DFT results

Within r2SCAN meta-GGA, trigonal Ga₃InP₃Sb in #156 (+0.8% biaxial strain in the (11-20) plane) is found to have a strain energy per atom of 1.265 meV atom⁻¹ and an average in-plane stress (tensile positive) of 1.109 GPa.
Within DFT (PBEsol), perovskite gadolinium scandium oxide (-3% uniaxial strain along [001], other dimensions held) is found to have a maximum atom-resolved spin moment of 6.840 Bohr magnetons and a uniaxial stress (+ tensile, − compressive) of -8.894 GPa.
Within r2SCAN meta-GGA, rhombohedral SrKSCl in #160 is found to have a volume of 30.0 Å^3/atom.
triclinic TaLa₂NaS₄O₂ in #1 was studied in BLYP, where its computed smallest valence-to-conduction band gap at the same k-point equals 1.559 eV.
orthorhombic CH₃Cl in #36 (at 6 GPa) was studied in rVV10, where its lowest zone-center optical phonon frequency (negative if imaginary) equals 127.5 cm⁻¹.
Within HSE06 hybrid DFT, Hf4FeNi in P4/mmm (on the lattice of Ti4FeNi) is found to have a lowest zone-center optical phonon frequency (negative if imaginary) of 74.81 cm⁻¹.
Within HSE06 hybrid DFT, hexagonal Ti₂TaN₃ in #186 (remark: doubtful: it includes the strain energy of another functional's geometry) is found to have a formation energy per atom of -1.23 eV/atom.
Within r²SCAN+D3(BJ), trigonal MoV₃S₅Se₃ in #156 is found to have a D_calc of 4.812 g/cm^3, an average distance from each atom to its closest neighbor of 2.395 Å, a cell length a of 3.223 Å, a lattice parameter c of 24.78 Å and an average distance from the V site to its 6 nearest neighbors of 2.413 Å.
Within r2SCAN meta-GGA, tetragonal GaInMg₂Ag₄ in #123 is found to have a D_calc of 7.726 g/cm^3, an average distance from each atom to its closest neighbor of 2.825 Å, a cell length a of 4.586 Å, a lattice parameter c of 6.793 Å and an average distance from the Mg site to its 12 nearest neighbors of 2.984 Å.
Within r2SCAN meta-GGA, cubic ZnRuCs₂C₆N₆ in #225 is found to have a volume of 18.6 Å^3/atom.
Within PET-OMAD-S (machine-learned potential), cubic GaFe₃N in #221 (remark: without LO-TO splitting) is found to have a highest phonon wavenumber at q = 0 (without LO–TO splitting) of 608 cm⁻¹.
hexagonal tungsten monophosphide in #187 was studied in r²SCAN-L, where its DOS within ~0.2 eV of E_F equals 0.403 states/eV per atom, its avg. Fermi velocity v_F equals 6.456 10⁵ m/s and its total-energy difference E − E_Pnma equals -29.45 meV atom⁻¹.
Within HSE06 hybrid DFT, orthorhombic Ga₂MgSiN₄ in #25 (on the lattice of MgGa2GeN4) is found to have a computed E_g of 2.63 eV.
orthorhombic Ge₂N₂O in #44 was studied in SCAN0, where its computed smallest valence-to-conduction band gap at the same k-point equals 5.516 eV.
Within DFT (PBEsol), tetragonal AgPtSc in #107 is found to have a volume of 17.2 Å^3/atom.
trigonal SnNb₃S₇Se in #156 was studied in rVV10 (remark: without LO-TO splitting), where its highest phonon wavenumber at q = 0 (without LO–TO splitting) equals 360 cm⁻¹.